Simulation summary

[r2SCAN] LaZrS3 (Cmcm): plasma frequency = 2.74 eV, rms Fermi velocity = 4.80 ×10⁵ m/s, resistivity times mean free path = 32.8 ×10⁻¹⁶ Ω m², lowest plasma frequency = 1.17 eV, highest plasma frequency = 4.03 eV, resistivity times mean free path along best axis = 16.2 ×10⁻¹⁶ Ω m²
[r2SCAN+rVV10] Y2GaBi (Cmcm): mean Bader basin volume (Y) = 17.8 Å³, mean Bader basin volume (Ga) = 31.6 Å³, mean Bader basin volume (Bi) = 43.2 Å³